Simulation summary

At the LAK on r²SCAN geometries level, an O atom (bonded to 1 In, 1 Ga and 1 Zn; 3.13 Å from the defect) at interstitial H (charge -1; as a hydroxyl; nearest metals Zn at 2.4 Å, Ga at 2.5 Å, In at 2.6 Å, In at 2.7 Å and Zn at 3.0 Å) in melt-quenched amorphous InGaZnO4 (quench rate 3 K/ps) (remark: such values missed their lab check; a learned potential made the glass; it may ionize in a larger cell; metals trap two of the electrons, and in HSE06 such forms are almost never as stable as charge +1; includes a lasting rearrangement of the glass) shows a ¹⁷O quadrupole coupling constant (C_Q) of 4.05 MHz.